As on the Si site paired with S on the O site in quartz (silicon dioxide) (P3_221) (charge -1) was studied in r2SCAN, where its Bader charge of O (mean over 2 atoms 2.2 Å from the defect's centre, the lower in value of 2 sorts there) equals -1.48 e, its Bader charge of O (one atom 2.2 Å from the defect's centre, the higher in value of 2 sorts there) equals -1.42 e, its Bader charge of Si (one atom 2.7 Å from the defect's centre) equals 3.10 e, its Bader charge of Si (one atom 3.1 Å from the defect's centre) equals 3.21 e, its Bader charge of Si (one atom 3.3 Å from the defect's centre) equals 3.22 e and its Bader charge of O (one atom 3.4 Å from the defect's centre) equals -1.61 e.